{"compound": "calcium iron silicide CaFeSi₃", "space_group": "I4mm, no. 107", "method": "r²SCAN", "mean spins with what they induce (Fe) [μB]": 0.76}
{"compound": "lithium technetium oxide Li₃TcO₄", "space_group": "Pmmn, no. 59", "method": "r²SCAN", "mean spins with what they induce (Tc) [μB]": 1.73}
{"compound": "V2Ru3Ga", "space_group": "P4/mmm", "method": "r²SCAN", "mean spins with what they induce (V) [μB]": 0.36}
{"compound": "europium lutetium selenide EuLu₂Se₄", "space_group": "Pnma, no. 62", "method": "r2SCAN+U", "mean spins with what they induce (Eu) [μB]": 6.98}
{"compound": "Nb₂CrMn₃ intermetallic", "space_group": "R3̄m, no. 166", "method": "r²SCAN", "mean spins with what they induce (Cr) [μB]": 1.34, "mean spins with what they induce (Mn) [μB]": 1.99}
{"compound": "rubidium thallium silver fluoride RbTlAgF₆", "space_group": "C2, no. 5", "method": "r²SCAN", "mean spins with what they induce (Ag) [μB]": 1}
{"compound": "calcium yttrium ruthenium oxide Ca₂YRuO₆", "space_group": "Pc, no. 7", "method": "r²SCAN", "mean spins with what they induce (Ru) [μB]": 3}
{"compound": "strontium zinc iron oxide Sr₂ZnFeO₆", "space_group": "Fm3̄m, no. 225", "method": "r²SCAN", "mean spins with what they induce (Fe) [μB]": 3.99}
{"compound": "cesium titanium chloride CsTi₂Cl₇", "space_group": "P2₁/m, no. 11", "method": "r2SCAN+U+rVV10", "mean spins with what they induce (Ti) [μB]": 1}
{"compound": "calcium iron nitride Ca₉Fe₂N₈", "space_group": "C2/m, no. 12", "method": "r²SCAN", "remark": "With all its spins parallel, the crystal lies 60 meV per spin above this order in r2SCAN, which is far more than in the model. So its spins don't follow the model, and none of these values can be relied on", "mean spins with what they induce (Fe) [μB]": 2.3}
{"compound": "cesium chromium tin selenide CsCrSnSe₄", "space_group": "Pm, no. 6", "method": "r2SCAN+rVV10", "mean spins with what they induce (Cr) [μB]": 3}
{"compound": "Li4CoCrO6", "space_group": "C2", "method": "r2SCAN+U", "mean spins with what they induce (Co) [μB]": 1, "mean spins with what they induce (Cr) [μB]": 2}
{"compound": "Zr8FeRh3", "space_group": "C222", "method": "r²SCAN", "mean spins with what they induce (Fe) [μB]": 2.3}
{"compound": "MgCrB4", "space_group": "Pbam", "method": "r²SCAN", "mean spins with what they induce (Cr) [μB]": 1.97}
{"compound": "EuAg5", "space_group": "P6/mmm", "method": "r2SCAN+U", "mean spins with what they induce (Eu) [μB]": 7.31}
{"compound": "magnesium nickel cobalt oxide MgNiCo₂O₆", "space_group": "P1̄, no. 2", "method": "r²SCAN", "mean spins with what they induce (Ni) [μB]": 1.58, "mean spins with what they induce (Co) [μB]": 0.80}
{"compound": "europium germanide EuGe", "space_group": "Cmcm, no. 63", "method": "r2SCAN+U", "mean spins with what they induce (Eu) [μB]": 7.16}
{"compound": "quadruple perovskite YCu3Fe4O12", "space_group": "Im-3", "method": "r²SCAN", "mean spins with what they induce (Fe) [μB]": 4.64}
{"compound": "Ti2PdAl", "space_group": "P4/mmm", "method": "r²SCAN", "mean spins with what they induce (Ti) [μB]": 0.89}
{"compound": "MoCr₂SiO₆", "space_group": "P1, no. 1", "method": "r2SCAN+U", "mean spins with what they induce (Mo) [μB]": 3}
{"compound": "magnesium vanadium oxide MgV₄O₉", "space_group": "P4/n, no. 85", "method": "r2SCAN+U", "mean spins with what they induce (V) [μB]": 1}
{"compound": "RhMgTeO₆", "space_group": "P3̄1c, no. 163", "method": "r²SCAN", "mean spins with what they induce (Rh) [μB]": 1}
{"compound": "TiCrRh₆ intermetallic", "space_group": "P4/mmm, no. 123", "method": "r²SCAN", "mean spins with what they induce (Cr) [μB]": 1.9}
{"compound": "strontium manganese arsenide Sr₂MnAs₂", "space_group": "Cmc2₁, no. 36", "method": "r²SCAN", "mean spins with what they induce (Mn) [μB]": 4.83}